An O atom (bonded to 3 In and 1 Zn; 3.58 Å from the defect) at interstitial H (charge +1; as a hydroxyl; nearest metals Zn at 2.4 Å, In at 2.6 Å, In at 2.7 Å, In at 2.8 Å and Zn at 2.8 Å) in amorphous In-Zn-O with In:Zn = 5:1 was studied in r²SCAN (remark: such values missed their lab check; a learned potential made the glass), where its quadrupole coupling C_Q of ¹⁷O equals 0.87 MHz and its field-gradient asymmetry η equals 0.53. A surface O atom (bonded to 2 H and Hf; donating an H bond to Cl, donating an H bond to O; 1.2 Å below the adsorbate-free surface's top heavy atom) beside intact adsorbed GaCl3 on amorphous HfO₂ surface at a coverage of 6.7 OH per nm² (adsorbed at a surface density of 0.84 × 10¹⁴ per cm²) was studied in r2SCAN+rVV10 (remark: one small patch, and a learned potential made the glass; a bond of the surface opens), where its shortest bond length O-H equals 0.98 Å, its longest bond length O-H equals 1.04 Å, its bond length O-Hf equals 2.15 Å, its hydrogen-bond length from H to its acceptor (donated to O) equals 1.53 Å and its hydrogen-bond length from H to its acceptor (donated to Cl) equals 2.14 Å. Within B3LYP-D4/C-PCM with no outer waters, aqueous [GeOF2]²⁻ (trigonal pyramidal, singlet) is found to have a highest harmonic wavenumber of 689 cm-1. Within HSE, technetium replacing gallium in wurtzite gallium mononitride in P6₃mc, hexagonal (charge +1, spin 1/2, about Cs symmetry, nucleus: Tc with 4 N at 1.92 to 2.01 Å, part of the defect and with the most spin) is found to have a net spin on the atom (in its Voronoi cell) of 0.788 electrons, a net s spin on the atom (in its PAW sphere) of 0.004 electrons, a net p spin on the atom (in its PAW sphere) of -0.002 electrons and a net d spin on the atom (in its PAW sphere) of 0.740 electrons. the reaction Ru(acac)2(CO)2* → Ru(CH3C(O)CHC(CH2)O)(acac)(CO)2* + H* on Ru(0001) precovered with 15.7 Zn per nm² (1.59 nm² cell, acac: acetylacetonate) was studied in rev-vdW-DF2, where its C-H distance in the transition state (breaking bond) equals 1.68 Å, its magnitude of the transition state's imaginary frequency (rigid slab) equals 1074 cm-1, its net Bader charge on the adsorbate in the transition state equals -0.66 e and its zero-point correction to the forward barrier equals -0.23 eV. Within harmonic transition-state theory on optB88-vdW//rev-vdW-DF2, the loss of one H atom from adsorbed Ir(CH₂CHCH₂)₂ to the Ir(100) surface, leaving Ir(CH₂CHCH₂)(CH₂CHCH)* and H* (remark: the same calculation in rev-vdW-DF2 missed its lab check on barriers) is found to have a log10 of the forward rate constant in s⁻¹ (200 °C) of 9.1, a log10 of the forward rate constant in s⁻¹ (300 °C) of 9.7, a log10 of the forward rate constant in s⁻¹ (400 °C) of 10.2 and a log10 of the backward rate constant in s⁻¹ (300 °C, per site at unit coverages) of 5.9. O interstitial near the amorphous Al₂O₃/amorphous InGa₃Zn₂O₈ interface (2.2 Å inside amorphous InGa₃Zn₂O₈ from interface 1, 1×Al + 1×In + 1×Zn bonding in charge state +2, 2×Al + 1×Ga + 1×Zn in charge state -2) was studied in r²SCAN (remark: one site in one model; a metastable level in HSE06; the glass itself may hold the carrier; includes a wider rearrangement of the stack; the defect moves or rebonds away from this site; not converged with the cell's size; the same calculation in HSE06 missed its lab check), where its transition level above valence band of amorphous InGa3Zn2O8 (+1/0) equals 0.48 eV. An O atom (bonded to 4 In; 2.98 Å from the defect) at an O vacancy holding one H (charge +1; as H on metal; the missing O was bonded to 4 In; nearest metals In at 2.3 Å, In at 2.4 Å, In at 2.5 Å, In at 2.6 Å and In at 3.5 Å) in amorphous In₂O₃ was studied in r²SCAN (remark: not checked against measurements; a learned potential made the glass; without the cell's charged background, about 0.2 eV higher per unit of positive charge; with the core hole its sign may differ), where its initial-state O 1s binding-energy shift (relative to its element's mean in the defect-free film) equals 0.03 eV and its initial-state O 1s binding-energy shift (relative to the same atom without the defect) equals -0.03 eV. Sulfur replacing carbon adjacent to a vacant carbon site in 4H-carborundum (C(h)–C(h) pair, M = 1 μB (q = +1), M = 0 μB (q = 0)) was studied in DD-r2SCAN (remark: such values missed their lab check), where its emission width at 0 K (electron capture at charge +1) equals 0.39 eV and its emission width at 0 K (hole capture at charge 0) equals 0.37 eV. Within r2SCAN on rescaled PBEsol geometries, a self-supporting film (orientation (112̄0), thickness 1.84 nm) of hexagonal cobalt metal in P6₃/mmc, hexagonal (15 atomic layers thick, [0001] transport direction, T = 300 K) (remark: not checked against measurements; a lower magnetic state may have been missed) is found to have a ballistic conductance per width (Fermi level shifted by -0.2 eV) of 24.7 G₀/nm, a ballistic conductance per width (Fermi level shifted by -0.1 eV) of 24.3 G₀/nm, a ballistic conductance per width (Fermi level shifted by +0.1 eV) of 26.2 G₀/nm and a ballistic conductance per width (Fermi level shifted by +0.2 eV) of 27.9 G₀/nm. The etch step *Y + *OH + HBr(g) → *Y-Br + H2O(g) (HBr turning OH into H2O; once the site has reacted with 1 HBr) on pristine bixbyite Y₂O₃(111) (simulation box with 1.94 nm² in-plane area) was studied in transition-state theory on r2SCAN+rVV10 (remark: not checked against measurements), where its log10 of the rate of crossing the barrier in s⁻¹ (from the gas at 1 Torr, per free site, 25 °C) equals 0.1, its log10 of the rate of crossing the barrier in s⁻¹ (from the gas at 1 Torr, per free site, 250 °C) equals 1.2, its log10 of the rate of crossing the barrier in s⁻¹ (from the gas at 1 Torr, per free site, 600 °C) equals 1.8, its log10 of the rate constant of crossing the barrier in s⁻¹ (from the adsorbed state, 25 °C) equals 4.6, its log10 of the rate constant of crossing the barrier in s⁻¹ (from the adsorbed state, 250 °C) equals 7.8 and its log10 of the rate constant of crossing the barrier in s⁻¹ (from the adsorbed state, 600 °C) equals 9.5. Within r2SCAN+rVV10, the reaction O-H* + SiH3(NiPr2) → O-SiH3* + HNiPr2 (first ligand exchange) on TiN(111) with a complete O layer at the next N layer's sites and H on 1/3 of the O (slab model with a 0.93 nm² lateral cell) is found to have a zero-point correction to the activation barrier (from the adsorbed state) of 0.07 eV, a zero-point correction to the transition-state energy (relative to the separated reactants) of 0.07 eV, a zero-point correction to the adsorption energy before reaction of 0.00 eV and a zero-point correction to the reaction energy (from the separated reactants to the separated products) of 0.03 eV. Within GGA-PBEsol, Mn substituting for Si at the coincidence interface of B20 CoSi(001) with O-terminated α-quartz SiO2(0001) (one solute atom per 1.54 nm², matched at 8:7 surface cells, rotated by 0°, SiO2 strained by 2.9% and 1.8%) (remark: not checked against measurements; an idealized interface, with no sites tried inside the SiO2; the partner has distorted; the host has moments that may be an artifact; the interface was relaxed in a higher electronic state) is found to have a segregation energy from a substitutional site in bulk CoSi (negative if bound) (most stable site) of -0.60 eV. Within HSE06 ΔSCF on r2SCAN+rVV10 geometries, a C atom (in C2H6AlO; bonded to 3 H and O) of the adsorbed product of the step O-AlMe2* + N2O → O-AlMe(OMe)* + N2 (earlier: AlMe3 monomer binds at O-H and loses Me as CH4) on α-cristobalite SiO₂ (101) with silanol number α_OH = 4.9 nm⁻² (single silanols) (adsorbed at a surface density of 0.61 × 10¹⁴ per cm²) (remark: not checked against measurements; the product may have lower forms) is found to have a core-level C 1s binding-energy shift (relative to C bonded to 3 H and Al in gaseous AlMe3) of 2.40 eV. an adlayer of acac on Al/Cu-terminated θ-CuAl2(101) (1.88 nm² cell, acac: acetylacetonate) was studied in optB88-vdW//rev-vdW-DF2 (remark: not checked against measurements; the surface itself rearranges; at best metastable in rev-vdW-DF2), where its mean formation energy per adsorbate (3.7 per nm², against CH4(g), H2O(g) and H2(g)) equals 3.50 eV. Within DD-PBE0 on HSE06 geometries, S on N's site next to a vacancy of B in BN in F-43m (charge +1, spin 1/2, about Cs symmetry, nucleus: S with 3 B at 1.88 to 1.89 Å, part of the defect, 2.37 Å from the atom with the most spin) (remark: may be spin-contaminated; the isotropic part lacks core polarization) is found to have an isotropic ³³S hyperfine coupling a of 60.2 MHz and an axial ³³S hyperfine coupling b (A∥ = a + 2b) of 10.2 MHz. An ordered monolayer of the alkyne C12H5F17 (R-C≡CH → RCC* + ½ H2, R = 1H,1H,2H,2H-perfluorodecyl) on unmodified nickel (111) was studied in rev-vdW-DF2 (remark: this kind of calculation missed its lab check), where its packing density with the lowest energy per molecule (out of 2.4, 2.75 and 3.21) equals 3.21 molecules/nm². Interstitial O next to a vacancy of Al in AuAl in P21/m (vacancy on the 2e Al site whose nearest neighbor is Au at 2.61 Å, cell with β = 92°) was studied in r²SCAN (remark: only metastable, as the same atoms are lower as a pair), where its relaxation volume (240-site supercell) equals 4.6 Å³, its distance from the defect atom to the nearest Al atom equals 1.75 Å, its distance from the O defect atom to the center of the vacant site equals 1.59 Å and its Bader charge of the O defect atom equals -1.59 e. An ordered monolayer of the alkyne C14H26 (R-C≡CH → RCC* + ½ H2, R = dodecyl) on bare Ag(111) (4.63 molecules per nm², 1 per cell) was studied in optB88-vdW on rev-vdW-DF2 geometries (remark: not checked against measurements), where its reaction energy per molecule (from the uncoated surface and the gas, negative if favourable) equals -1.43 eV. An O atom (neighbours Ga at 1.89 Å (which has 5 O), Zn at 2.07 Å (3 O), Zn at 2.07 Å (4 O), Zn at 2.12 Å (5 O), Zn at 2.32 Å (4 O); 3.16 Å from the defect) at an O vacancy (charge 0; the missing O was bonded to 1 Ga and 3 Zn; nearest metals Zn at 1.2 Å, Ga at 1.9 Å, Zn at 2.3 Å, Zn at 2.6 Å and Zn at 3.6 Å) in amorphous oxide with a metal composition of In:Ga:Zn = 2:1:2 (spectral broadening 1 eV, measured ZnO peak used as the energy calibration standard) was studied in r2SCAN with a full core hole (remark: such values missed their lab check; a learned potential made the glass), where its onset of the O K-edge absorption (where the cross-section reaches 0.25 Mb) equals 532.50 eV, its centroid of the O K-edge absorption (over 528 to 548 eV) equals 538.78 eV, its peak energy of the O K-edge absorption (1st of 2 peaks) equals 534.6 eV and its peak energy of the O K-edge absorption (2nd of 2 peaks) equals 540.8 eV. ZrCl₄ + CH₃CH(CH₃)OH → Zr(CH₃CH(CH₃)O)Cl₃ + HCl (protonolysis, gas phase) was studied in CCSD(T)//ωB97X-D3(BJ) (remark: the same calculation in ωB97M-V missed its lab check on transition metals' reaction enthalpies), where its reaction enthalpy at 298 K equals -17.9 kJ/mol. the surface step CHCHCHCCH* + O* → CHCCHCHC* + OH* on the (111) face of copper was studied in optB88-vdW//rev-vdW-DF2 (remark: not checked against measurements), where its reaction energy (each species adsorbed separately) equals -0.07 eV. Nitrogen replacing oxygen adjacent to strontium replacing zirconium in monoclinic zirconium(IV) oxide (charge +2, spin 1/2, on the O site with 3 Zr at a mean 2.09 Å, about C1 symmetry, nucleus: N with 2 O at 1.34 to 1.36 Å and 2 Zr at 2.41 to 2.63 Å, part of the defect and with the most spin) was studied in HSE, where its net p spin on the atom (in its PAW sphere) equals 0.470 electrons. Within LAK on r2SCAN geometries, an O atom (bonded to 3 In and 1 Zn; 3.12 Å from the defect) at an O vacancy (charge 0; the missing O was bonded to 2 In and 2 Zn; nearest metals In at 1.7 Å, In at 2.0 Å, Zn at 2.1 Å, Zn at 2.5 Å and In at 3.6 Å) in amorphous In-Zn-O with In:Zn = 1:1 (remark: such values missed their lab check; a learned potential made the glass; the sign means little, as η is near 1) is found to have a quadrupole coupling C_Q of ¹⁷O of 1.38 MHz. An O atom (bonded to 3 Ga; 3.80 Å from the defect) at an O vacancy holding two H (charge 0; as two H on metals; the missing O was bonded to 3 Ga; nearest metals Ga at 1.6 Å, Ga at 2.0 Å, Ga at 2.1 Å, Ga at 3.0 Å and Ga at 3.6 Å) in amorphous Ga2O3 was studied in HSE06 on r2SCAN geometries (remark: such values missed their lab check; a learned potential made the glass), where its quadrupole coupling C_Q of ¹⁷O equals 5.47 MHz. gaseous HCHO (name: formaldehyde) was studied in G0W0@ωB97X-D3(BJ)//ωB97X-D3(BJ) (remark: not checked against measurements), where its binding energy of occupied level 5 (counted from the highest, with levels of like energy grouped) equals 21.6 eV and its binding energy of occupied level 6 (counted from the highest, with levels of like energy grouped) equals 33.0 eV. Nitrogen replacing oxygen adjacent to yttrium replacing zirconium in ordered Hf₀.₅Zr₀.₅O₂ in Pc, monoclinic (polar orthorhombic phase, Hf and Zr in alternate (001) planes, charge +3, spin 1/2, on the O site with 1 Hf and 2 Zr at a mean 2.11 Å, about C1 symmetry, nucleus: Y with 7 O at 2.09 to 2.77 Å and 1 N at 2.35 Å, part of the defect, 2.35 Å from the atom with the most spin) was studied in HSE, where its net spin on the atom (in its Voronoi cell) equals 0.020 electrons, its net s spin on the atom (in its PAW sphere) equals 0.001 electrons, its net p spin on the atom (in its PAW sphere) equals 0.013 electrons, its net d spin on the atom (in its PAW sphere) equals 0.021 electrons and its net f spin on the atom (in its PAW sphere) equals 0.005 electrons. the gas-phase ligand exchange MoO2(CH3)Br + Al(CH3)3 → MoO2(CH3)2 + Al(CH3)2Br was studied in ωB97X-D3(BJ), where its activation entropy at 298 K and 1 bar (from separated reactants, singlet path) equals -206.5 J/(mol K) and its zero-point contribution to the activation enthalpy (from separated reactants, singlet path) equals 12.4 kJ/mol. Within rev-vdW-DF2, the surface reaction Zr(C₂H₅)Br₃* + H* → ZrBr₃* + C₂H₆* on D0₂₃-structured ZrAl₃(110) terminated by Al (remark: this method missed its lab check) is found to have an activation barrier from the separately adsorbed reactants of 0.80 eV. Within PBEsol ΔSCF on r2SCAN+rVV10 geometries, a C atom (in a molecule with no bond to the surface; bonded to N and 3 C; one of 2 alike) of intact adsorbed Mo(NtBu)2(NMe2)2 on hydroxylated α-Al₂O₃(0001) surface with 15.3 bridging OH groups per nm² (adsorbed at a surface density of 0.73 × 10¹⁴ per cm²) (remark: not checked against measurements) is found to have a core-level C 1s binding-energy shift (relative to C bonded to N and 3 C in gaseous Mo(NtBu)2(NMe2)2) of -0.67 eV. Within PBE0-D3(BJ)//ωB97X-D3(BJ), the gas-phase dissociative ionization e⁻ + CoCp(py) → CoCp⁺ + pyridine + 2 e⁻ (py: pyridine) (remark: not checked against measurements) is found to have a thermochemical threshold energy at 0 K of 8.14 eV. a substrate-free ZrO₂ film 6 cation layers thick, cut parallel to the (101) plane of the tetragonal P42/nmc crystal (indices based on a 3.6 × 3.6 × 5.2 Å unit cell, no adsorbates, 1 Zn_Zr + 1 V_O per 45 Å² cell, dopants at the slab center) was studied in r2SCAN+rVV10 (remark: not checked against measurements; the doped film is only metastable), where its mean change on doping in the bond vectors of cation layer 1 (counted from the surface, mean of both faces) equals 0.23 Å, its mean change on doping in the bond vectors of cation layer 2 (counted from the surface, mean of both faces) equals 0.29 Å and its mean change on doping in the bond vectors of cation layer 3 (counted from the surface, mean of both faces) equals 0.25 Å.